Computed values

Calculations on AuCdPb8 in C222 with PW91 (remark: doubtful) yield a density of states N(E) averaged over approximately EF ± 0.2 eV of 0.460 states/eV per atom.

Calculations on B2 IrAl (at 8 gigapascals) with r2SCAN (remark: doubtful) yield a density of states N(E) averaged over approximately EF ± 0.2 eV of 0.212 states/eV per atom and a Fermi velocity averaged over the Fermi surface of 5.298 10⁵ m/s.

With LDA, we obtain for monoclinic CoGe ((001) plane strained biaxially by +1.6%) a density of states N(E) averaged over approximately EF ± 0.2 eV of 0.562 states/eV per atom, a total energy per atom referenced to zero strain of 6.829 meV atom⁻¹ and an average in-plane stress (σxx + σyy)/2 (tensile > 0) of 5.328 GPa.

Calculations on hexagonal TaHfS2Se2 in P-6m2, No. 187 (using the TaMoS2Se2 cell parameters) with LDA yield a density of states N(E) averaged over approximately EF ± 0.2 eV of 0.605 states/eV per atom.

Calculations on tetragonal KLaRu2O6 in I-42m, No. 121 (+1.5% (001) biaxial strain, out-of-plane dimension fixed) with r2SCAN yield a density of states N(E) averaged over approximately EF ± 0.2 eV of 0.299 states/eV per atom, a spin polarisation in the vicinity of the Fermi level of -89.45 %, a maximum local spin moment of 1.408 μ_B, a total energy per atom referenced to zero strain of 6.646 meV atom⁻¹ and an average in-plane stress (σxx + σyy)/2 (tensile > 0) of 5.956 GPa.

With PW91, we obtain for rhombohedral Zr2Ta3 in R-3m, No. 166 a density of states N(E) averaged over approximately EF ± 0.2 eV of 1.647 states/eV per atom.

Calculations on cubic MnSe in Fm-3m, No. 225 (at 3 gigapascals) with PBEsol yield a density of states N(E) averaged over approximately EF ± 0.2 eV of 0.627 states/eV per atom, a Fermi velocity averaged over the Fermi surface of 5.673 10⁵ m/s, a spin polarisation in the vicinity of the Fermi level of -26.73 %, a VRH shear modulus G of 40.41 GPa, a VRH-averaged elastic modulus E of 101.0 GPa and an elastic stiffness constant C11 of 164.9 GPa.

Calculations on trigonal Y2PTe2S in P-3m1, No. 164 (at 4 gigapascals) with r2SCAN yield a density of states N(E) averaged over approximately EF ± 0.2 eV of 0.842 states/eV per atom.